Calculated properties

Task: estimate the rev-vdW-DF2 result for Mg2CuGeO4 (space group Cm, No. 8) (-0.75% uniaxial strain along [001]).
Answer: lattice parameter along the a axis 4.274 Å, lattice constant b 4.189 Å, length of lattice vector c 9.474 Å, crystallographic density Dx 4.984 g/cm3, avg. NN distance rNN 2.020 Å and smallest first-neighbour distance of magnesium 2.010 Å

Q: What does MACE-MPA-0 (machine-learned potential) give for ZrSiN2O (space group Cm, No. 8) (remark: without LO-TO splitting)?
A: The ω_max(Γ) is 814 cm⁻¹.

Task: estimate the DFT-PBEsol result for GaAlO3 (space group R3, No. 146).
Answer: electron effective mass 0.33 m_e

Task: estimate the PET-OMat-S+D3(BJ) (machine-learned potential) result for Ga4SeS3 (space group P3m1) (+1.5% biaxial strain in the (0001) plane, other dimensions held).
Answer: strain-induced change in total energy 4.149 meV atom⁻¹ and average in-plane stress (σxx + σyy)/2 (tensile > 0) 1.907 GPa

Task: estimate the MACE-MPA-0 (machine-learned potential) result for PbSc2ZrO6 (space group P21/c, No. 14).
Answer: K0 83 GPa

Q: What does DFT-PBE give for HfNiSi2 (space group Pmma) (at 6 GPa)?
A: The volume per atom is 14.6 A^3/atom.

Q: What does PBE+D3(BJ) give for MoReS2Se2 (space group Cm, No. 8) (+3% biaxial strain in the (100) plane)?
A: The density of states within about 0.2 eV of the Fermi energy is 0.513 states/eV per atom, the strain-induced change in total energy is 17.03 meV atom⁻¹ and the average in-plane stress (σxx + σyy)/2 (tensile > 0) is 4.818 GPa.

Task: estimate the DFT-r2SCAN result for Pb2CoGe2O7 (space group P-421m).
Answer: magnetization M 0.00 μ_B/atom